Task: estimate the DFT-PBE result for tetragonal Mg2ScSbO2 (#139) (at p = 4 GPa).
Answer: electronic density of states near the Fermi level (within about 0.2 eV) 0.024 states/eV per atom

Task: estimate the DFT (r2SCAN) result for hexagonal TaWS4 (#187) (+3% (0001) biaxial strain).
Answer: electronic density of states near the Fermi level (within about 0.2 eV) 0.435 states/eV per atom

Q: What does DFT (LDA) give for a sheet of PbGeCTe (biaxial strain ε∥ = -2%) (remark: doubtful)?
A: The electronic density of states near the Fermi level (within about 0.2 eV) is 0.199 states/eV per atom.

Q: What does optB88-vdW give for stannite Cu2ZnGeTe4 (+2.4% (001) biaxial strain) (remark: doubtful)?
A: The electronic density of states near the Fermi level (within about 0.2 eV) is 0.086 states/eV per atom.